Computed values

ωB97M-V//PBE0-D3(BJ) run on gas-phase reaction W(NEtMe)6 → W(NEtMe)5 + NEtMe (remark: not checked against measurements) finished: DH_298 (bond dissociation enthalpy) = 184.0 kJ/mol, Gibbs free energy of reaction at 298 K and 1 bar = 108 kJ/mol, Gibbs free energy of reaction at 500 K and 1 bar = 58 kJ/mol, Gibbs free energy of reaction at 700 K and 1 bar = 11 kJ/mol
ωB97M-V//PBE0-D3(BJ) run on the gas-phase reaction TeH(nPr) → TeH + nPr (remark: spin-orbit coupling is treated only roughly) finished: DH_298 (bond dissociation enthalpy) = 210.0 kJ/mol, Gibbs free energy of reaction at 298 K and 1 bar = 163 kJ/mol, Gibbs free energy of reaction at 500 K and 1 bar = 131 kJ/mol, Gibbs free energy of reaction at 700 K and 1 bar = 99 kJ/mol
CCSD(T)//PBE0-D3(BJ) run on gas-phase reaction AlBr3(thf) → AlBr3 + THF, thf: tetrahydrofuran finished: DH_298 (bond dissociation enthalpy) = 153.2 kJ/mol
r2SCAN-D4//PBE0-D3(BJ) run on the gas-phase reaction SnH3(SiH3) → SnH2(SiH3) + H finished: DH_298 (bond dissociation enthalpy) = 298.7 kJ/mol
PBE0-D3(BJ) run on the gas-phase reaction CrBr2 → CrBr + Br finished: DH_298 (bond dissociation enthalpy) = 301.8 kJ/mol, ΔrS(298 K, 1 bar) = 110 J/(mol K)
PBE0-D3(BJ) run on gas-phase reaction BBr3(SMe2) → BBr3 + Me2S (remark: this method missed its lab check) finished: DH_298 (bond dissociation enthalpy) = 90.0 kJ/mol, ΔrS(298 K, 1 bar) = 166 J/(mol K)
r2SCAN-D4//PBE0-D3(BJ) run on gas-phase reaction PbMe4 → PbMe3 + Me finished: DH_298 (bond dissociation enthalpy) = 208.4 kJ/mol
r2SCAN-D4//PBE0-D3(BJ) run on gas-phase reaction Hf(SiH3)Cl3 → Hf(SiH3)Cl2 + Cl (remark: not checked against measurements) finished: DH_298 (bond dissociation enthalpy) = 527.3 kJ/mol
ωB97M(2)//PBE0-D3(BJ) run on the gas-phase reaction SiH3(nPr) → SiH3 + nPr finished: DH_298 (bond dissociation enthalpy) = 361.8 kJ/mol
CCSD(T)//PBE0-D3(BJ) run on the gas-phase reaction Sb(SiH3)3 → Sb(SiH3)2 + SiH3 finished: DH_298 (bond dissociation enthalpy) = 249.5 kJ/mol
r2SCAN-D4//PBE0-D3(BJ) run on gas-phase reaction Te(NMe2)2 → Te(NMe2) + NMe2 (remark: not checked against measurements) finished: DH_298 (bond dissociation enthalpy) = 148.8 kJ/mol
PBE0-D3(BJ) run on gas-phase reaction CuCl(NH3) → CuCl + NH3 (remark: this method missed its lab check) finished: DH_298 (bond dissociation enthalpy) = 173.1 kJ/mol, ΔrS(298 K, 1 bar) = 138 J/(mol K)
ωB97M(2)//PBE0-D3(BJ) run on the gas-phase reaction Al(tBu)3 → Al(tBu)2 + tBu (remark: not checked against measurements) finished: DH_298 (bond dissociation enthalpy) = 284.1 kJ/mol
PBE0-D3(BJ) run on gas-phase reaction GeH2(NMe2)2 → GeH2(NMe2) + NMe2 (remark: not checked against measurements) finished: DH_298 (bond dissociation enthalpy) = 276.0 kJ/mol, ΔrS(298 K, 1 bar) = 196 J/(mol K)
CCSD(T)//PBE0-D3(BJ) run on gas-phase reaction YCl2(NEtMe) → YCl2 + NEtMe (remark: not checked against measurements) finished: DH_298 (bond dissociation enthalpy) = 375.3 kJ/mol
PBE0-D3(BJ) run on gas-phase reaction GeCl3(OtBu) → GeCl3 + OtBu (remark: not checked against measurements) finished: DH_298 (bond dissociation enthalpy) = 339.2 kJ/mol, ΔrS(298 K, 1 bar) = 189 J/(mol K)
CCSD(T)//PBE0-D3(BJ) run on gas-phase reaction BiH2(vinyl) → BiH2 + vinyl (remark: not checked against measurements) finished: DH_298 (bond dissociation enthalpy) = 235.0 kJ/mol
PBE0-D3(BJ) run on the gas-phase reaction Al(EtCp)3 → Al(EtCp)2 + EtCp (remark: not checked against measurements) finished: DH_298 (bond dissociation enthalpy) = 262.6 kJ/mol, ΔrS(298 K, 1 bar) = 210 J/(mol K)
r2SCAN-D4//PBE0-D3(BJ) run on gas-phase reaction ScCp2(NHtBu) → ScCp2 + NHtBu (remark: not checked against measurements) finished: DH_298 (bond dissociation enthalpy) = 335.8 kJ/mol
r2SCAN-D4//PBE0-D3(BJ) run on gas-phase reaction TaF2Cl3 → TaFCl3 + F finished: DH_298 (bond dissociation enthalpy) = 550.9 kJ/mol
r2SCAN-D4//PBE0-D3(BJ) run on gas-phase reaction WCl5 → WCl4 + Cl (remark: spin-orbit coupling is treated only roughly) finished: DH_298 (bond dissociation enthalpy) = 281.3 kJ/mol
PBE0-D3(BJ) run on the gas-phase reaction AlMe3(C2H4) → AlMe3 + C2H4 (remark: this method missed its lab check; a ligand is only loosely held) finished: DH_298 (bond dissociation enthalpy) = 34.6 kJ/mol, ΔrS(298 K, 1 bar) = 141 J/(mol K)
CCSD(T)//PBE0-D3(BJ) run on gas-phase reaction Cu(nacnac)(PH3) → Cu(nacnac) + PH3, nacnac: N,N'-dimethyl-2,4-pentanediiminato finished: DH_298 (bond dissociation enthalpy) = 99.8 kJ/mol
r2SCAN-D4//PBE0-D3(BJ) run on the gas-phase reaction SiH2(NH2Me) → SiH2 + MeNH2 (remark: not checked against measurements) finished: DH_298 (bond dissociation enthalpy) = 142.3 kJ/mol